{"compound": "AlN(101̄0) fully covered by NH₂ on the top Al sites and H on the top N sites, one per site", "system": "reaction N-H* + AlEt3 → N-AlEt2* + C2H6 (first ligand exchange), 0.93 nm² simulation cell", "method": "RPBE//r²SCAN+rVV10", "remark": "not checked against measurements", "E_ads of the unreacted molecule (negative = bound) [eV]": -0.02, "ΔE_rxn from the separated reactants to the separated products [eV]": -1.16, "ΔE_rxn from the separated reactants to the separated products, at the most favourable site found [eV]": -1.25, "energy of the adsorbed products relative to the separated reactants, before desorption [eV]": -0.96, "energy cost of desorbing the gaseous product from the surface [eV]": -0.20}
{"compound": "α-cristobalite SiO2(101) with 4.9 single silanols per nm²", "system": "reaction O-Ru(C5H5)* + H2 → O-RuH* + CpH (co-reactant's ligand exchange; following O-H* + RuCp2 → O-Ru(C5H5)* + CpH; the grafted Ru is bonded to one O and one OH of the surface), 1.63 nm² cell", "method": "HSE06-D3(BJ)//r²SCAN+rVV10", "remark": "not checked against measurements", "E_ads of the unreacted molecule (negative = bound) [eV]": -0.37, "ΔE_rxn from the separated reactants to the separated products [eV]": 2.68, "ΔE_rxn from the separated reactants to the separated products, at the most favourable site found [eV]": 2.53, "energy of the adsorbed products relative to the separated reactants, before desorption [eV]": 0.21, "energy cost of desorbing the gaseous product from the surface [eV]": 2.47}
{"compound": "otherwise H-covered Si(001)-2×1", "system": "reaction SiH2Cl2(g) → SiH2Cl* + Cl* (dissociative adsorption; SiH2Cl goes to the Si atom and Cl to the Ge atom) at neighbouring atoms of two dimers in one row (bare Si and bare Ge), 2.36 nm² cell", "method": "HSE06-D3(BJ)//r²SCAN+rVV10", "remark": "not checked against measurements", "E_ads of the unreacted molecule (negative = bound) [eV]": -0.55, "reaction energy ΔE, separated reactants → product [eV]": -2.16, "reaction energy at the most stable site found, from separated reactants to product [eV]": -2.59}
{"compound": "otherwise H-covered Si(001)-2×1 with rebonded SB steps", "system": "reaction SiH3Cl(g) → SiH3* + Cl* (dissociative adsorption) at two neighbouring rebonded atoms at a step's foot (bare Si and bare Si), 4.73 nm² cell", "method": "RPBE//r²SCAN+rVV10", "remark": "not checked against measurements", "E_ads of the unreacted molecule (negative = bound) [eV]": 0.15, "reaction energy ΔE, separated reactants → product [eV]": -2.06}
{"compound": "β-Si3N4(0001) with 6.0 NH2 and 6.0 NH per nm²", "system": "etch step (*N)2GeF2 + HCl(g) → (*N)GeClF2 + *NH (HCl breaking the Ge-N back bond; once the site has reacted with 1 HF; Ge in place of the reacting Si atom; the site also has a dative bond to *NH2), 1.50 nm² cell", "method": "HSE06-D3(BJ)//r²SCAN+rVV10", "remark": "not checked against measurements; a lower adsorbed state, with the proton already passed, may exist; a proton is already shared or passed in the adsorbed state", "adsorption energy ΔE_ads of the unreacted species (more negative = more strongly bound) [eV]": -0.56}
{"compound": "clean wurtzite ZnO(101̄0) surface", "system": "ligand transfer O* + COF2 → O-COF* + F*, which hands F to a top Zn atom (originally bonded to 3 O), in-plane supercell area: 1.34 nm2", "method": "r²SCAN+rVV10", "remark": "not checked against measurements", "adsorption energy E_ads prior to reaction, with negative values for exothermic adsorption [eV]": -1.49, "ΔE_rxn (separated reactants → product) [eV]": -2.39}
{"compound": "hydrogen-passivated Ge(100)-2×1 surface with one hydrogen atom on each dimer atom", "system": "etch step (*Ge)2(*GeH)GeH + H2(g) → (*Ge)2GeH2 + *GeH2 (H2 breaking the Ge-Ge dimer bond), lateral cell size: 1.28 nm²", "method": "r²SCAN+rVV10", "remark": "not checked against measurements", "adsorption energy ΔE_ads of the unreacted species (more negative = more strongly bound) [eV]": -0.01, "ΔE (separated reactants → product) [eV]": 0.02}
{"compound": "GaN(0001), with three F for every four top Ga atoms", "system": "etch step *GaF + HF(g) → *GaF-F + H (on 1 N) (HF splitting its H-F bond), initial d(N–Ga) = 1.95, 1.95, 1.95, 1.97 Å at one N site, 1.05 nm² supercell", "method": "ωB97M-V//r²SCAN+rVV10", "remark": "not checked against measurements; the polar slab has an unscreened field", "adsorption energy E_ads prior to reaction, with negative values for exothermic adsorption [eV]": -1.18, "ΔE_rxn (separated reactants → product) [eV]": -0.53}
{"compound": "anatase TiO₂(001) with a terminal hydroxyl coverage of 4.7 OH/nm²", "system": "reaction OH* + CF3COOH → O2CCF3* + H2O (surface group's replacement), 1.28 nm² simulation cell", "method": "RPBE//r²SCAN+rVV10", "remark": "not checked against measurements", "E_ads of the unreacted molecule (negative = bound) [eV]": -0.21, "ΔE_rxn from the separated reactants to the separated products [eV]": 0.54, "ΔE_rxn from the separated reactants to the separated products, at the most favourable site found [eV]": 0.29, "energy of the adsorbed products relative to the separated reactants, before desorption [eV]": 0.47, "energy cost of desorbing the gaseous product from the surface [eV]": 0.06}